According to r²SCAN, Ag₃Al₇O₁₂ (space group P-31m, no. 162) has an E_f of -2.63 eV/atom.
According to r²SCAN, MnCo3Ga4 (space group Im-3m) (no spin) has an E_f of -0.05 eV/atom.
At the diffusion Monte Carlo on cohesion (with LDA's fixed nodes) level, antifluorite Ca₂Si shows an atomisation energy per atom calculated with diffusion QMC of 3.23 eV/atom.
According to r²SCAN, Sn₂Ge (space group P-3, no. 147) has a calculated density of 5.53 g/cc, a decomposition energy ΔEd (compound minus competing phases) of 41 meV/atom, a cohesive energy Ec of 3.43 eV/atom and an electronic DOS g(EF) of 0.16 per eV per atom.
According to r²SCAN+rVV10, Al2GeSb2 (space group P-421m) has an E_f of -0.16 eV/atom.
At the r²SCAN level, V₂CS₂ (space group R-3m, no. 166) shows an incompressibility of 57 GPa.
At the r²SCAN level, Mn₂TiO₇ (space group C222₁, no. 20) shows a total magnetic moment per atom of 0.20 μ_B/atom.
At the r²SCAN level, Y₂Zr₂O₇ (space group P1, no. 1) shows a calculated density of 5.45 g/cc, a decomposition energy ΔEd (compound minus competing phases) of 31 meV/atom and a cohesive energy Ec of 7.39 eV/atom.